{"compound": "p(2×2)-O/Ir(111) (0.25 ML, fcc hollow)", "system": "surface Ir atom (bonded to H, O and 9 Ir, and to B of the adsorbate; 1.0 Å below the adsorbate-free surface's top heavy atom; one of 2 alike) beside intact adsorbed BH3, adsorbate coverage of 0.98 per nm²", "method": "r2SCAN on r2SCAN+rVV10 geometries", "remark": "at best metastable, as a reacted form is lower", "Bader charge of Ir (ground state) [e]": 0.26, "Bader charge of Ir (with the core hole, counting its charge) [e]": 0.09}